First-principles data

r²SCAN + T-matrix and Boltzmann transport predicts that the point defect Cr_{Ge} in zinc-blende GeSi (F4̄3m) (ordered model, charge -1, 3 unpaired electrons, no free-carrier scattering, 1e20 defects/cm³) (remark: this method missed its lab check on dopants that give free carriers; leaves out scattering by the defect's spin or reorientation; rough, as its electronic state depends on the k-points; the real, disordered material conducts heat much less well) has an average rate of phonon scattering by defects at 0.5 THz of 2.0 ns⁻¹, an average rate of phonon scattering by defects at 1 THz of 560 ns⁻¹, an average rate of phonon scattering by defects at 1.5 THz of 100 ns⁻¹, an average rate of phonon scattering by defects at 2 THz of 48 ns⁻¹, an average rate of phonon scattering by defects at 3 THz of 95 ns⁻¹ and an average rate of phonon scattering by defects at 4 THz of 75 ns⁻¹. transition-state theory with Eckart tunneling on PBE0-D3(BJ)//ωB97X-D3(BJ) predicts that the gas-phase protolysis In(CH3)3 + CH3C(O)OH → In(CH3C(O)O)(CH3)2 + CH4 (remark: the same calculation in ωB97M-V missed its lab check on rates; overstated, as the saddle lies below the reactants) has a log10 of the high-pressure-limit rate constant (cm³ molecule⁻¹ s⁻¹) at 100 °C of -10.9, a log10 of the high-pressure-limit rate constant (cm³ molecule⁻¹ s⁻¹) at 200 °C of -11.8, a log10 of the high-pressure-limit rate constant (cm³ molecule⁻¹ s⁻¹) at 300 °C of -12.3 and a log10 of the high-pressure-limit rate constant (cm³ molecule⁻¹ s⁻¹) at 400 °C of -12.7. r²SCAN+rVV10 gives a GaN (110) slab, free-standing, with 10 cation monolayers, taken from bulk zinc blende (F-43m) GaN (indexed on a 4.5 × 4.5 × 4.5 Å cell, 2×2 cell, with 3 H2O taken up on each face per 57 Å² cell) (remark: not checked against measurements) a relative energy (bulk P63mc wurtzite plus free H₂O at 0 K set to zero) of 29.0 meV per cation and a ΔE of the parent bulk phase versus wurtzite (P63mc) of 13.6 meV per cation. LAK on r²SCAN geometries gives cubic ZnS:Ga (F-43m) with Ga_Zn on 1.56% of Zn sites, 4.0×10²⁰ cm⁻³ (periodic array of neutral dopants, at the undoped r2SCAN lattice, no spin-orbit coupling) (remark: not checked against measurements) a mean energy of the minority-spin Ga s level in the conduction band (above the valence band edge) of 3.50 eV, a bottom of the minority-spin Ga s level in the conduction band (above the valence band edge) of 3.40 eV, a top of the minority-spin Ga s level in the conduction band (above the valence band edge) of 3.56 eV, a filling of the minority-spin Ga s level in the conduction band of 0.0 % and a share on Ga of the minority-spin Ga s level in the conduction band of 37 %.